r²SCAN+rVV10 gives the previously adsorbate-free (110) face of rutile-structure GeO2 in which 2 fluorine atoms take the place of each of 3.7 oxygen atoms per nm² (1.07 nm² cell) (remark: from a provisional projection; sensitive to the slab's thickness) a mean F-Ge ICOHP (added F bonded to 1 Ge) of -7.55 eV and a mean F-Ge bond order ICOBI (added F bonded to 1 Ge) of 0.64.